When TaBr4* on the N-terminated ε-TaN(10-11) surface is calculated with rev-vdW-DF2 (remark: some starts fell apart, so it may be short-lived), the closest Ta(ads)–N(surf) contact is 2.08 angstrom, the shortest tantalum-tantalum bond from adsorbate to surface is 2.65 angstrom, the closest Br(ads)–Ta(surf) contact is 2.61 angstrom and the longest Ta–Br bond in the adsorbed species is 2.90 angstrom.